Simulation summary

At the r2SCAN on r2SCAN+rVV10 geometries level, a surface W atom (bonded to 10 W, and to N of the adsorbate; level with the adsorbate-free surface's top heavy atom; one of 4 alike) beside adsorbed atomic N on pristine tungsten (110) substrate (adsorbed at a surface density of 0.88 × 10¹⁴ per cm²) shows a Q_Bader of W (ground state) of 0.40 e, a W Bader charge (core-hole state, incl. hole charge) of -0.17 e and a range of initial-state W 4f7/2 core-level shifts among like atoms (max − min) of 0.07 eV.